At the r²SCAN+rVV10 level, a surface Ru atom (bonded to H, O and 9 Ru, and to B of the adsorbate; 1.0 Å below the adsorbate-free surface's top heavy atom; one of 2 alike) beside reacted B2H6 (split into B2H5 (on Ru) and H (on Ru)) on Ru(0001), with a quarter layer of O in hcp hollows (2×2) (coverage 0.99 per nm²) (remark: other products may be lower) shows an interatomic distance between bonded Ru and H atoms of 1.74 Å, an interatomic distance between bonded Ru and O atoms of 2.04 Å, a shortest Ru-Ru bond distance of 2.56 Å, a longest Ru–Ru bond of 2.88 Å and a Ru–B bond length to the adsorbate of 2.32 Å. At the r²SCAN+rVV10 level, a surface Ru atom (bonded to H, 6 Al and 4 Ru; level with the adsorbate-free surface's top heavy atom; one of 2 alike) beside intact adsorbed Ti(NMe2)4 on clean RuAl(110) surface (coverage 1.00 per nm²) shows an interatomic distance between bonded Ru and H atoms of 2.06 Å, a minimum bond distance r_min(Ru–Al) of 2.53 Å, a largest bonded Ru–Al distance of 2.64 Å, a shortest Ru-Ru bond distance of 2.96 Å and a longest Ru–Ru bond of 3.00 Å.